At the ωB97M-V//r2SCAN+rVV10 level, a neutral Sc atom on Al's site in H/AlN(0001) (H adatoms at 0.75 per surface atom, 1.00 nm² cell) (remark: r2SCAN+rVV10 missed its lab check; includes a rearrangement of the surface) shows a covered-site surface segregation energy relative to the fifth atomic layer (negative if favorable) of -1.18 eV, a segregation energy from the fifth atomic layer to a threefold top-layer site (negative if favourable) of -1.14 eV and a segregation energy from the fifth to the third atomic layer (negative if favorable) of 0.09 eV.